Calculated properties

CaMgCu in P4/nmm was studied in DFT (PBEsol), where its bulk resistivity × MFP, basal plane equals 9.656 10⁻¹⁶ Ω m², its ρ × λ parallel to the c axis equals 16.94 10⁻¹⁶ Ω m², its Poisson's ratio (Hill) equals 0.292, its polycrystalline longitudinal elastic wave velocity v_l equals 4.665 km s⁻¹, its polycrystalline transverse sound velocity equals 2.528 km s⁻¹ and its Debye temperature (elastic) equals 297.7 K.
ScTe in #187 was studied in DFT (PBEsol), where its bulk resistivity × MFP, basal plane equals 11.39 10⁻¹⁶ Ω m², its ρ × λ parallel to the c axis equals 13.59 10⁻¹⁶ Ω m² and its energy per atom referenced to the NiAs-type structure equals 68.51 meV atom⁻¹.
Within DFT (PBEsol), HfPdCuSi2 in #119 is found to have a bulk resistivity × MFP, basal plane of 16.05 10⁻¹⁶ Ω m², a ρ × λ parallel to the c axis of 15.38 10⁻¹⁶ Ω m², a Poisson's ratio (Hill) of 0.323, a polycrystalline longitudinal elastic wave velocity v_l of 5.384 km s⁻¹, a polycrystalline transverse sound velocity of 2.751 km s⁻¹ and a Debye temperature (elastic) of 375.4 K.
ZrTi2Ag in #123 was studied in DFT (r2SCAN), where its bulk resistivity × MFP, basal plane equals 14.84 10⁻¹⁶ Ω m² and its ρ × λ parallel to the c axis equals 20.29 10⁻¹⁶ Ω m².
HfTiTaSn in #99 was studied in DFT (r2SCAN), where its bulk resistivity × MFP, basal plane equals 15.38 10⁻¹⁶ Ω m² and its ρ × λ parallel to the c axis equals 14.21 10⁻¹⁶ Ω m².
Within DFT (r2SCAN), Hf2TiTaN in #123 is found to have a bulk resistivity × MFP, basal plane of 12.00 10⁻¹⁶ Ω m², a ρ × λ parallel to the c axis of 12.80 10⁻¹⁶ Ω m², a Poisson's ratio (Hill) of 0.262, a polycrystalline longitudinal elastic wave velocity v_l of 5.094 km s⁻¹, a polycrystalline transverse sound velocity of 2.894 km s⁻¹ and a Debye temperature (elastic) of 376.6 K.
La2Rh3Au in #166 was studied in DFT (PBEsol), where its bulk resistivity × MFP, basal plane equals 14.55 10⁻¹⁶ Ω m², its ρ × λ parallel to the c axis equals 15.75 10⁻¹⁶ Ω m², its Poisson's ratio (Hill) equals 0.351, its polycrystalline longitudinal elastic wave velocity v_l equals 4.269 km s⁻¹, its polycrystalline transverse sound velocity equals 2.047 km s⁻¹ and its Debye temperature (elastic) equals 257.5 K.
NbZrCN in #160 was studied in DFT (PBEsol), where its bulk resistivity × MFP, basal plane equals 8.031 10⁻¹⁶ Ω m² and its ρ × λ parallel to the c axis equals 12.88 10⁻¹⁶ Ω m².
Within DFT (r2SCAN), bcc K (under biaxial strain of +1% in the (001) plane) is found to have a bulk resistivity × MFP, basal plane of 22.99 10⁻¹⁶ Ω m², a ρ × λ parallel to the c axis of 23.07 10⁻¹⁶ Ω m², a strain energy per atom of 0.195 meV atom⁻¹ and an average in-plane stress (tensile positive) of 0.034 GPa.
TaRu in #129 (lattice fixed to that of VRu) was studied in DFT (PBEsol), where its bulk resistivity × MFP, basal plane equals 7.188 10⁻¹⁶ Ω m² and its ρ × λ parallel to the c axis equals 12.41 10⁻¹⁶ Ω m².
Within DFT (PBEsol), HfAuZn4 in #191 is found to have a bulk resistivity × MFP, basal plane of 13.63 10⁻¹⁶ Ω m², a ρ × λ parallel to the c axis of 8.603 10⁻¹⁶ Ω m², a Poisson's ratio (Hill) of 0.325, a polycrystalline longitudinal elastic wave velocity v_l of 4.095 km s⁻¹, a polycrystalline transverse sound velocity of 2.084 km s⁻¹ and a Debye temperature (elastic) of 279.2 K.
Ir3Zn in #123 was studied in DFT (r2SCAN), where its bulk resistivity × MFP, basal plane equals 6.252 10⁻¹⁶ Ω m² and its ρ × λ parallel to the c axis equals 9.309 10⁻¹⁶ Ω m².
Within DFT (PBEsol), ordered Ta0.6Nb0.4 in #139 is found to have a bulk resistivity × MFP, basal plane of 4.093 10⁻¹⁶ Ω m², a ρ × λ parallel to the c axis of 4.682 10⁻¹⁶ Ω m², a Poisson's ratio (Hill) of 0.368, a polycrystalline longitudinal elastic wave velocity v_l of 4.460 km s⁻¹, a polycrystalline transverse sound velocity of 2.039 km s⁻¹ and a Debye temperature (elastic) of 263.0 K.
Within DFT (r2SCAN), HfTiCu in #107 is found to have a bulk resistivity × MFP, basal plane of 15.53 10⁻¹⁶ Ω m² and a ρ × λ parallel to the c axis of 31.89 10⁻¹⁶ Ω m².
Al2PtPd in P4/mmm (on the lattice of Mg2PtPd) was studied in DFT (PBEsol), where its bulk resistivity × MFP, basal plane equals 8.987 10⁻¹⁶ Ω m² and its ρ × λ parallel to the c axis equals 8.718 10⁻¹⁶ Ω m².
Within DFT (r2SCAN), IrRh2Pt in I-4m2 is found to have a bulk resistivity × MFP, basal plane of 4.155 10⁻¹⁶ Ω m².